Calculated properties

Task: estimate the r²SCAN result for a Ga atom (bonded to 5 O; 3.89 Å from the defect) at an O vacancy holding one H (charge -1; as H on metal; the missing O was bonded to 2 In and 1 Ga; nearest metals In at 1.9 Å, In at 2.5 Å, Ga at 3.1 Å, Ga at 3.7 Å and Ga at 3.8 Å) in non-crystalline InGaZnO4 (remark: not checked against measurements; a learned potential made the glass; it may ionize in a larger cell; metals trap two of the electrons, and in HSE06 such forms are almost never as stable as charge +1; without the cell's charged background, about 0.2 eV higher per unit of positive charge; with the core hole its sign may differ).
Answer: initial-state Ga 1s binding-energy shift (relative to its element's mean in the defect-free film) 0.03 eV and initial-state Ga 1s binding-energy shift (relative to the same atom without the defect) -0.02 eV

Task: estimate the r²SCAN result for a Ga atom (bonded to 5 O; 3.98 Å from the defect) at interstitial H (charge -1; as a hydroxyl; nearest metals Ga at 2.4 Å, Ga at 2.4 Å, Ga at 2.8 Å, Ga at 3.2 Å and Ga at 3.4 Å) in non-crystalline Ga2O3 (remark: not checked against measurements; a learned potential made the glass; metals trap two of the electrons, and in HSE06 such forms are almost never as stable as charge +1; includes a lasting rearrangement of the glass; without the cell's charged background, about 0.2 eV higher per unit of positive charge; with the core hole its sign may differ).
Answer: initial-state Ga 1s binding-energy shift (relative to its element's mean in the defect-free film) -0.09 eV and initial-state Ga 1s binding-energy shift (relative to the same atom without the defect) 0.09 eV

Task: estimate the r²SCAN result for a Ga atom (bonded to 4 O; to 5 O without the defect; 3.17 Å from the defect) at an O vacancy (charge +2; the missing O was bonded to 3 In and 1 Ga; nearest metals Ga at 2.1 Å, In at 2.4 Å, In at 2.6 Å, Ga at 3.2 Å and In at 3.3 Å) in amorphous ternary oxide containing indium and gallium in a mole ratio of 2 to 1 (remark: not checked against measurements; a learned potential made the glass; without the cell's charged background, about 0.2 eV higher per unit of positive charge; with the core hole its sign may differ).
Answer: initial-state Ga 1s binding-energy shift (relative to its element's mean in the defect-free film) -0.37 eV and initial-state Ga 1s binding-energy shift (relative to the same atom without the defect) -0.16 eV

Task: estimate the r²SCAN result for a Ga atom (bonded to 4 O; 3.09 Å from the defect) at an O vacancy (charge 0; the missing O was bonded to 3 In and 1 Zn; nearest metals Zn at 1.8 Å, In at 2.1 Å, In at 2.6 Å, In at 2.7 Å and Ga at 3.1 Å) in amorphous In-Ga-Zn-O (In:Ga:Zn = 4:2:3) (remark: not checked against measurements; a learned potential made the glass; with the core hole its sign may differ).
Answer: initial-state Ga 1s binding-energy shift (relative to its element's mean in the defect-free film) -0.21 eV and initial-state Ga 1s binding-energy shift (relative to the same atom without the defect) 0.02 eV

Task: estimate the r²SCAN result for a Ga atom (bonded to 4 O; 2.83 Å from the defect) at an O vacancy (charge +2; the missing O was bonded to 3 Ga; nearest metals Ga at 2.3 Å, Ga at 2.6 Å, Ga at 2.8 Å, Ga at 2.8 Å and Zn at 2.9 Å) in amorphous In-Ga-Zn oxide (In:Ga:Zn = 1:3:2) (remark: not checked against measurements; a learned potential made the glass; without the cell's charged background, about 0.2 eV higher per unit of positive charge; with the core hole its sign may differ).
Answer: initial-state Ga 1s binding-energy shift (relative to its element's mean in the defect-free film) -0.07 eV and initial-state Ga 1s binding-energy shift (relative to the same atom without the defect) 0.31 eV

Q: What does r²SCAN give for a Ga atom (neighbours O at 1.82, 1.83, 1.91 and 1.94 Å; nearest metal Zn at 3.16 Å) in amorphous In-Ga-Zn-O (In:Ga:Zn = 1:2:1) (quenched structure 4, no defects) (remark: not checked against measurements; a learned potential made the glass)?
A: The initial-state Ga 1s binding-energy shift (relative to its element's mean in the defect-free film) is 0.31 eV.